Computed values

DFT (PBEsol) run on Ru1 V3 (space group Cmcm, #63), Ta-for-vanadium substitution (site 1 of 2), with 16.7% tantalum finished: density of electronic states g(E) within roughly 0.4 eV on either side of the Fermi level = 0.682 states/eV per atom
MS-PBEl run on Pt4GaSi (space group P4/mmm) finished: density of electronic states g(E) within roughly 0.4 eV on either side of the Fermi level = 0.190 states/eV per atom